DFT results

We ran r2SCAN on Ti₂Mn₄Al₃ (P-3m1, no. 164) and found that its G is 66.7 GPa, its elastic modulus (E) is 161 GPa, its Poisson ratio (ν) is 0.21, its volumetric mass density is 5.15 g/cm3, its modulus of hydrostatic compression is 91.1 GPa and its universal anisotropy index (5G_V/GR + KV/KR − 6) is 1.4.
We ran r2SCAN shifted to the HSE06 gap on La₂ReO₅ (I4/m, no. 87) and found that its index of refraction at 589 nm for light polarized perpendicular to the c-axis is 2.36 and its c-axis refractive index at 589 nm is 2.55.
When AgPdAsO6 (P-31c) is calculated with r2SCAN, the shortest As–O bond length is 1.84 Å, the shortest Pd–O bond length is 1.97 Å and the shortest Ag–O bond length is 2.22 Å.
When Si₂NCl₅ (P2₁/c, no. 14) is calculated with r2SCAN+rVV10, the Vzz at the N nucleus is -4.51 ×10²¹ V/m², the electric field gradient asymmetry η at the nitrogen nucleus is 0.07, the size of the N NMR quadrupolar coupling CQ is 2.23 MHz and the highest zero-field quadrupole resonance frequency of the N nuclei is 1.71 MHz.
We ran r2SCAN on InGa₄Al (C2/m, no. 12) and found that its Vzz at the In nucleus is 2.30 ×10²¹ V/m², its electric field gradient asymmetry η at the indium nucleus is 0.29, its size of the In NMR quadrupolar coupling CQ is 42.9 MHz, its highest zero-field quadrupole resonance frequency of the In nuclei is 7.09 MHz, its Vzz at the Al nucleus is 0.29 ×10²¹ V/m² and its electric field gradient asymmetry η at the aluminum nucleus is 0.99.
When Rb2PaF7 (C2/c) is calculated with r2SCAN, the DOS effective mass md* of the conduction band is 33 m_0, the effective density of states in the conduction band at room temperature is 4.7e+21 per cm³, the ΔE to next CB is 0.00 eV, the effective mass (holes) is 22 m_0, the valence-band density-of-states effective mass is 22 m_0 and the VB effective density of states at room temperature is 2.6e+21 per cm³.
When TiCr₃Ge₂C₂ (P3m1, no. 156) is calculated with r2SCAN, the L* value is 76, the redness (a*) is 1, the b* value is 0.00 and the C* value in CIELAB color space is 1.
We ran r2SCAN on RbAcTa₂O₇ (P4/mmm, no. 123) and found that its E above hull is 6 meV per atom, its cohesive energy per atom is 6.86 eV atom⁻¹, its volumetric mass density is 7.58 g/cm3 and its energy of formation including the spin-orbit interaction is -3.213 eV atom⁻¹.
When BaCeAgSe3 (Cmcm) is calculated with r2SCAN+rVV10, the Vzz at the Ag nucleus is -2.50 ×10²¹ V/m², the electric field gradient asymmetry η at the silver nucleus is 0.89, the Vzz at the Ba nucleus is -2.57 ×10²¹ V/m², the electric field gradient asymmetry η at the barium nucleus is 0.21, the size of the Ba NMR quadrupolar coupling CQ is 14.7 MHz and the highest zero-field quadrupole resonance frequency of the Ba nuclei is 7.40 MHz.
We ran r2SCAN on YPt₂Zn₂ (I4/mmm, no. 139) and found that its E_form is -0.89 eV atom⁻¹.
When La₃NBr₆ (Pbca, no. 61) is calculated with r2SCAN+rVV10, the calculated bandgap energy is 3.52 eV.
When Li2YZrF8 (I-4) is calculated with r2SCAN, the magnetic moment per atom is 0.08 Bohr magnetons per atom.